S-on-O substitution near the interface between an amorphous HfO2 overlayer and a MoS2 monolayer, 3-coordinated site (all Hf) in amorphous HfO2, 6.0 Å away from interface 1 / TASK (remark: one site in one model; the same calculation in HSE06 missed its lab check) / transition level above valence band of monolayer MoS2 (+2/0): 0.72 eV
complex of one sulfur vacancy and 2 hydrogen atoms near the interface of amorphous Al2O3 on single-layer MoS2, 1.5 Å from interface 1, on the MoS2 monolayer side / HISS (remark: one site in one model; the same calculation in HSE06 missed its lab check) / transition level above valence band of monolayer MoS2 (+2/+1): 0.57 eV / transition level above valence band of monolayer MoS2 (+1/0): 1.04 eV
V_O–F pair near the amorphous SiO2/1L MoS2 heterointerface, distance from interface 1 into the amorphous SiO2: 1.8 Å / HSE06+D3(BJ) (remark: one site in one model; one charge is only metastable; includes a wider rearrangement of the stack; this method missed its lab check) / transition level above valence band of monolayer MoS2 (0/-1): 2.60 eV